Computed values

Compound & Case & Functional & Remark & Energy of the saddle point relative to the starting site (without zero-point energy) [eV] \\
\hline
O diffusion toward the surface at the Si-terminated (021) face of C49-phase TiSi2 & axes a < c < b, the most weakly bound atom of an adsorbed layer of 9.8 O atoms/nm² (8 per cell), with the others left on the surface, from its most stable site 2.37 to 4.73 Å deep to that up to 2.37 Å deep & r2SCAN+rVV10 on rescaled rev-vdW-DF2 geometries & not checked against measurements; the real surface would probably be partly covered by its own adatoms; the layer reconstructs the surface, and other reconstructions may be lower; a whole plane shifted sideways, so it may depend on the slab's size; not the effective barrier, as the route passes a lower minimum that would trap the atom & 0.07 \\
S diffusion into the Ir(111) surface & 1.7 S atoms/nm², from its most stable site up to 2.15 Å deep to that 2.15 to 4.3 Å deep & r2SCAN+rVV10 on rescaled rev-vdW-DF2 geometries & not checked against measurements; metastable, as a structure with a displaced host atom lies lower; the saddle leads to a state with a displaced host atom; not the effective barrier, as the route passes a lower minimum that would trap the atom & 2.69 \\